With DFT-r2SCAN, we obtain for the (010) surface of LiPaO3 (Cmcm) an ionization potential of 5.00 eV.
Calculations on Cd6CuGaMg24S32 (P-43m) with r2SCANh yield a calculated bandgap of 2.15 eV.
With r2SCAN+rVV10, we obtain for Ca4Ag4Bi4Ge4(OH)3Se14Cl (P-1) a ρ_calc of 6.02 g/cc, an energy above the lowest-energy combination of other phases of 69 meV atom⁻¹ and a cohesive energy E_c of 3.69 eV per atom.
Calculations on lead(II) oxide (PbO) (I4/mmm) with DFT-HSE06 yield a calculated bandgap of 2.65 eV. Experimentally, PbO (tetragonal, P4/nmm) has a band gap of 1.9 eV (indirect).
Calculations on AsP3Rh7 (I4/mmm) with DFT-PBEsol yield a modulus of rigidity (G) of 65 GPa and an elastic modulus of 174 GPa.
Calculations on Ge8Hf7 (P21) with DFT-PBEsol yield a heat of formation of -0.60 eV per atom.
Calculations on La2O5 (C2/m) (spin polarisation off) with DFT-r2SCAN yield an average volume per atom of 14.3 A^3/atom.
Calculations on CsNb3O6 (R-3) with r2SCAN+rVV10 yield a ρ_calc of 4.98 g/cc, an energy above the lowest-energy combination of other phases of 75 meV atom⁻¹ and a cohesive energy E_c of 6.45 eV per atom.
With r2SCANh, we obtain for InGaAs2 (I-42d) a calculated bandgap of 0.94 eV. Experimentally, Ga0.5In0.5As (alloy) has a band gap of 0.8 eV (polycrystal, 100 K, direct, n = 5e16 to 2.5e18 cm-3, photoconductivity).
Calculations on the (01-1) face of Be2S24Zn23 (P1) with DFT-r2SCAN yield a specific surface energy of 0.49 J/m^2.
With DFT-HSE06, we obtain for RbAc6P5Te2 (P63/mmc) an average volume per atom of 34.1 A^3/atom.
With DFT-HSE06, we obtain for Cs2FLaO12Sb4 (R-3) a calculated E_g^dir of 4.23 eV.
Calculations on AlBeLuO4 (Pnma) with DFT-r2SCAN yield a modulus of rigidity (G) of 98 GPa and an elastic modulus of 253 GPa.
With DFT-r2SCAN, we obtain for BaIr3O6 (Cmcm) a ρ_calc of 8.81 g/cc, a cohesive energy E_c of 5.28 eV per atom and a density of states at the Fermi level of 0.347 per eV per atom.
With r2SCAN+U, we obtain for O24SiTi11 (C2) a net magnetization of 0.00 μ_B/atom.
With DFT-HSE06, we obtain for Al2Be2O5 (C2221) an average volume per atom of 7.9 A^3/atom.